Simulation summary

| Compound | Space group | Functional | Result | experiment |
|---|---|---|---|---|
| sodium metaantimonate (NaSbO₃) | #80 | r2SCAN meta-GGA | calculated least direct gap 3.06 eV | NaSbO3 (ilmenite, R-3): band gap 3.6 eV |
| V2AlAs3 | P3 | r2SCAN+rVV10 | largest atomic moment 1.78 μB; magnetisation 0.06 T; size of the spin polarisation at Fermi level 14 %; lead of parallel spins over the best other order -73 meV per magnetic atom | - |